Formula  Symmetry  Theory  Remark  Electron effective mass [electron masses]
triclinic NiTa2Cl12  No. 2  HSE06  doubtful  2.43